Q: What does GGA-PBEsol give for Ti2CaBaO6 [P4/mmm]?
A: The average volume per atom is 11.9 Å3/atom.

Q: What does DFT-LDA give for HfO2 [P42/nmc] (at 8 GPa)?
A: The directionally averaged hole effective mass (harmonic mean) is 1.036 mₑ.

Q: What does GGA-PBEsol give for a 2D slab of WAsBr (in-plane strain: +2%, biaxial) (remark: doubtful)?
A: The CBM depth below vacuum is 5.09 eV.

Q: What does HSE give for a 2D slab of NbSeI2 (in-plane strain: +2.4%, biaxial)?
A: The theoretical lowest direct band-gap energy E_dir is 1.533 eV.

Task: estimate the GGA-PBEsol result for ZrHfCN [R3m].
Answer: density of states within about 0.2 eV of the Fermi energy 0.240 states/eV per atom, mean Fermi velocity ⟨v_F⟩ 8.553 10⁵ m/s and energy relative to the P2/m (form 1) phase -4.250 meV atom⁻¹

Q: What does r2SCANh give for SnZnPAs [I2_12_12_1]?
A: The theoretical energy band gap is 1.26 eV.

Task: estimate the MACE-MPA-0+D3(BJ) (machine-learned potential) result for MgCd2Zn3O6 [Cm] (+3.6% biaxial strain in the (100) plane).
Answer: E_strained − E_unstrained 13.01 meV atom⁻¹ and mean biaxial stress (tension positive) 4.420 GPa

Task: estimate the PET-OMat-S (machine-learned potential) result for CuAuI2 [P3m1].
Answer: softest optical mode frequency at q = 0 (negative if unstable) 21.84 1/cm

Q: What does GGA-PBE give for LiInO [P4/mmm] (under 5 GPa pressure)?
A: The theoretical energy band gap is 0.00 eV.

Task: estimate the rev-vdW-DF2 result for Fe2SeTe [P4mm] (biaxially strained by -3.6% in the (001) plane).
Answer: unit cell dimension a 3.436 Å, c lattice constant 6.342 Å, calculated density 7.059 g/cm³, mean nearest-neighbour (NN) spacing 2.428 Å, smallest first-neighbour distance of iron 2.382 Å and longest center-to-vertex distance in the Fe coordination polyhedron 2.567 Å

Task: estimate the GGA-PBEsol result for Al4GeO8 [C2/m].
Answer: theoretical lowest direct band-gap energy E_dir 3.938 eV

Q: What does GGA-PBE give for MnGa2Se4 [I-42m] (remark: not the ground state)?
A: The net magnetization is 0.71 μ_B/atom.

Q: What does r²SCAN give for InSc2Y3N6 [P3m1]?
A: The second-order elastic constant C13 is 89.95 GPa, the second-order elastic constant C33 is 365.9 GPa, the second-order elastic constant C44 is 109.8 GPa, the isotropic Poisson ratio (VRH) is 0.231, the longitudinal wave velocity of the polycrystalline aggregate is 7.676 km s⁻¹ and the S-wave velocity of the polycrystalline material is 4.539 km s⁻¹.

Q: What does r²SCAN give for CrMn3GeO7 [P6_3]?
A: The largest on-site spin moment is 4.400 Bohr magnetons.

Q: What does GGA-PBE give for SnHfO4 [P2_1/c]?
A: The theoretical lowest direct band-gap energy E_dir is 2.167 eV.

Task: estimate the GGA-PBEsol result for AgMo [R-3m].
Answer: average volume per atom 15.8 Å3/atom

Task: estimate the DFT-LDA result for AlBNAs [R3m] (on the lattice of AlBNP).
Answer: theoretical energy band gap 0.00 eV

Task: estimate the revTPSS result for GeSi5 [P3m1].
Answer: average volume per atom 20.6 Å3/atom

Q: What does GGA-PBEsol give for CdAg3 [P6_3/mmc]?
A: The unit cell dimension a is 5.801 Å, the c lattice constant is 4.753 Å, the calculated density is 10.45 g/cm³, the mean nearest-neighbour (NN) spacing is 2.883 Å, the smallest first-neighbour distance of cadmium is 2.901 Å and the longest center-to-vertex distance in the Cd coordination polyhedron is 2.916 Å.

Q: What does GGA-PBE give for ZrHfBa2O6 [P4/mmm]?
A: The theoretical lowest direct band-gap energy E_dir is 3.485 eV.

Q: What does PET-OMat-S (machine-learned potential) give for NbTiCrN3 [P-3m1] (P-3m1 chemical order, 0% hetero-pairs)?
A: The E_form is -1.04 eV atom⁻¹.

Q: What does r²SCAN give for Ni5PdPt3Fe3 [Pm] (uniaxial strain ∥ [100]: +1%)?
A: The net magnetization is 1.28 μ_B/atom.

Task: estimate the r²SCAN result for Fe3Pt2 [Immm] (remark: doubtful: it includes the strain energy of another functional's geometry).
Answer: E_form -0.25 eV atom⁻¹

Task: estimate the DFT-LDA result for PtZr3 [P6_3/mmc].
Answer: average volume per atom 19.1 Å3/atom

Q: What does DFT-LDA give for rock-salt PbTe [Fm-3m] (-1.5% biaxial strain parallel to (110), zero out-of-plane strain)?
A: The theoretical lowest direct band-gap energy E_dir is 0.643 eV.
In experiments on unstrained PbTe (rocksalt, Fm-3m), the smallest direct gap is 0.32 eV (300 K, direct).

Q: What does MACE-MPA-0 (machine-learned potential) give for PdNiSi [P3m1]?
A: The bulk modulus is 141 GPa.

Q: What does GGA-PBEsol give for Cu7InO4 [C2/m] (biaxially strained by -1% in the (100) plane)?
A: The theoretical energy band gap is 0.25 eV.

Q: What does GGA-PBEsol give for Al7GaP8 [Pm]?
A: The average volume per atom is 20.4 Å3/atom.

Q: What does PBEsol+U give for In2Cu3ScO6 [C2/m] (uniaxial strain ∥ [010]: +0.5%)?
A: The effective mass of electrons is 0.48 mₑ.

Q: What does HSE06@PBE give for a 2D slab of GaIn5Te6?
A: The theoretical energy band gap is 2.27 eV.

Q: What does PET-OMat-S (machine-learned potential) give for V2NbTaN4 [Pm] (uniaxial strain ∥ [100]: -0.75%)?
A: The average volume per atom is 9.9 Å3/atom.

Task: estimate the GGA-PBEsol result for FeCrTe2 [P-3m1].
Answer: average volume per atom 18.5 Å3/atom